DFT results

an adlayer of SiH on Si-terminated NbSi2(10-12), 1.53 nm² cell
functional: rev-vdW-DF2
work function (0.7 per nm²): 4.92 eV
mean Bader charge per adsorbate (0.7 per nm²): -0.19 e
work function (2.0 per nm²): 4.78 eV
mean Bader charge per adsorbate (2.0 per nm²): -0.17 e
work function (3.9 per nm²): 4.69 eV
mean Bader charge per adsorbate (3.9 per nm²): -0.20 e

gaseous AlMeBr, name: bromo(methyl)aluminium
functional: CCSD(T)//ωB97X-D3(BJ)
adiabatic ionization energy: 6.85 eV